DFT (LDA) predicts that a neutral oxygen-site vacancy (site 1 of 3) in rhombohedral InScO₃ (No. 160) (35-atom simulation cell, with respect to the elemental phases) (remark: doubtful: it includes the strain energy of another functional's geometry) has a defect formation energy of 6.81 eV.
HISS predicts that a neutral Mo-on-W antisite in a sheet of WMoSeTe3 (36-atom cell) has a calculated widest gap near the Fermi level of 1.575 eV and a calculated gap between filled and empty levels of 1.575 eV.
DFT-HSE06 predicts that Br substituting for O (4-fold site) in bridgmanite (MgSiO3) (Pnma) (1 in 24) has a substitution energy of 11.67 eV.
DFT-r2SCAN predicts that Se substituting for Cu (site 1 of 3) in Cu3Mo2O9 (P-1) (1 in 6) has a largest spin moment on one atom of 0.611 μB.
TM predicts that In2AlGaNAs3 (Aem2) has a density of states within about 0.4 eV of the Fermi level of 0.059 states/eV per atom.
r2SCAN+D4 predicts that neutral iodine on the bromine site in a sheet of Bi₂O₂BrI (24-site supercell) (remark: doubtful) has an ionization energy of 6.66 eV.
DFT-PBEsol gives a neutral titanium-site vacancy (site 1 of 2) in hexagonal Ti₄GeC₂P (No. 187) (32-atom simulation cell, with respect to the elemental phases) a defect formation energy of 5.86 eV.
r2SCAN+SOC gives a neutral Nb vacancy (site 5 of 5) in HfNb11 (C2/m) (36-atom cell) a density of states within about 0.4 eV of the Fermi level of 1.326 states/eV per atom.
DFT (LDA) gives monoclinic NbMoCr₃C₂ (No. 8) (remark: doubtful: it includes the strain energy of another functional's geometry) an energy of mixing from Mo2Cr3C2 and Nb2Cr3C2 in the C2/m structure of 4.101 meV/atom.
DFT-PBEsol predicts that a (010) film of Au6Ag5Sn (about 9 Å thick ({11-20} on the underlying hexagonal axes)) has a lattice constant a of 5.024 Å, a lattice constant b of 9.628 Å, a mean distance to the nearest neighbour of 2.781 Å and a height between the outermost atoms of 7.118 Å.
BLYP predicts that a neutral hafnium-site vacancy (site 3 of 3) in rhombohedral Hf₃ZrC₂N₂ (No. 160) (32-site supercell) has a density of states within about 0.4 eV of the Fermi level of 0.176 states/eV per atom.
DFT-HSE06 gives a silicon-on-indium substitution (8-fold site) in monoclinic Ca₃Zn₈In₃ (No. 12) (1 in every 6 substituted) a substitution energy of 0.61 eV.
r2SCAN+D3(BJ)+SOC predicts that a (010)-oriented orthorhombic AuCu₅ surface (No. 65) (11.0-Å-thick slab) has a calculated band gap of 0.00 eV.
DFT (LDA) gives a copper-on-gold substitution in hexagonal Ti₄AuC₂As (No. 187) (1 in every 4 substituted) a density of states within about 0.4 eV of the Fermi level of 0.679 states/eV per atom.
DFT-PBEsol gives a (001)-oriented monoclinic NiCu surface (No. 12) (7.7-Å-thick slab) a calculated band gap of 0.00 eV.
PET-OMat-S (machine-learned potential) gives a neutral phosphorus-site vacancy (site 1 of 4) in rhombohedral In₇GaP₄As₄ (No. 160) (48-atom simulation cell, with respect to the elemental phases) a defect formation energy of 2.18 eV.